{"formula": "alpha-quartz GeO₂", "sg": "P3₁21", "case": "pair made of yttrium substituting for germanium and an interstitial hydrogen atom, charge +1, spin 1/2, about C1 symmetry, nucleus: Y with 7 O at 2.01 to 3.03 Å, part of the defect, 3.03 Å from the atom with the most spin", "xc": "DFT-HSE06", "remark": "a lower, rearranged state exists; the isotropic part lacks core polarization", "isotropic ⁸⁹Y hyperfine coupling a [MHz]": 0.58, "axial ⁸⁹Y hyperfine coupling b (A∥ = a + 2b) [MHz]": -0.07}
{"formula": "aminated monoclinic HfO₂(001) covered with bridging NH₂ (3.8 per nm²) and bridging OH (3.8 per nm²)", "case": "band of the twist of NH2 bonded to two Hf (mixed with the wag of NH2 bonded to two Hf; 2 modes per cell) at the reacting site before the step N-H* + MoO2Cl2 → N-MoO2Cl* + HCl, 1.1 nm² supercell", "xc": "r2SCAN+rVV10", "remark": "not checked against measurements", "infrared intensity (per cell, field normal to the surface) [km/mol]": 3.7}